Computed values

At the r²SCAN level, tetragonal FLaS2Sr [P4/nmm] shows an electron effective mass for density of states calculations of 0.98 m₀, a Nc at 300 K of 2.4e+19 per cm³, an energy offset of the second conduction band from the first of 0.53 eV, a hole eff. mass of 1.9 m₀, a density-of-states mass md* for holes of 9.8 m₀ and an effective valence band density of states (300 K) of 7.7e+20 per cm³.

According to r²SCAN, tetragonal CaPb [P4/mmm] has an unscreened free-carrier plasma energy ħω_p of 6.39 eV, a lowest bare plasma energy over all polarisations of 3.31 eV, a lowest plasmon frequency of 11.39 eV, a quasi-static Q_LSPR (−ε1/ε2) at 633 nm of 0.85, a total solar absorptance of an opaque surface of 33 % and a visible transmittance T_vis at a film thickness of 10 nm of 51 %.

At the r2SCAN+rVV10 level, tetragonal CuSeTl [P4/nmm] shows a main component Vzz of the EFG tensor at Se of -0.032 ×10²¹ V/m² and an EFG asymmetry parameter η at the Se site of 0.00.

At the r²SCAN level, tetragonal CuNiRh2 [P4mm] shows a mean net atomic charge of Ni from Bader analysis of 0.08 e, a mean net atomic charge of Rh from Bader analysis of -0.09 e and a mean net atomic charge of Cu from Bader analysis of 0.09 e.

According to r2SCAN+rVV10, orthorhombic BiCl2F6Np [Pmmn] has a number of 5f electrons per neptunium atom in filled states of 3.5, an occupied Np 5f band center relative to the valence band maximum of -1.89 eV, a number of 3p electrons per chlorine atom in filled states of 5.4, an occupied Cl 3p band center relative to the valence band maximum of -0.82 eV, a number of 2p electrons per fluorine atom in filled states of 5.4 and an occupied F 2p band center relative to the valence band maximum of -3.87 eV.

At the r²SCAN level, monoclinic ordered HfGa0.5Al0.5 [P2_1/m] shows an elastic constant C11 of 245 GPa, an elastic constant C12 of 65.6 GPa, an elastic constant C13 of 76.7 GPa, an elastic constant C22 of 219 GPa, an elastic constant C23 of 111 GPa and an elastic constant C33 of 180 GPa.

According to r²SCAN, rhombohedral BiO8Se2Tl [R-3] has a formation energy per atom of -0.91 eV per atom.

According to r2SCAN+U+rVV10, monoclinic FrI3Ti [C2/m] has a formation energy relative to the convex hull of 0.0 meV atom⁻¹, a ρ of 5.32 g/cc and a spin-orbit-corrected formation energy per atom of -1.327 eV per atom.